DFT results

RuFeTiSi (F-43m), (100) facet, no spin by r2SCAN -> work function 3.56 eV
Ta6C2N (P-31m), (11-22) surface by r2SCAN -> work function 3.76 eV
Heusler AlZrCu2 (Fm-3m), (110) facet by r2SCAN -> work function 4.38 eV
TiN on 1.8 nm HfO2 and 0.5 nm SiO2, oxygen plane with 2 N, contact plane with 4 Pt by PBE -> threshold voltage 0.476 V, log10 of the gate leakage -3.55 A/cm², channel charge 3.93 10¹²/cm², effective work function 4.67 eV, work of separation 3.63 J/m²